DFT results

formula, space group, method, net moment [μB per atom]
hexagonal In2Mo4N3, P-6m2, r²SCAN, 0.00
monoclinic Bi2Zr5O13, P21/c, r²SCAN, 0.00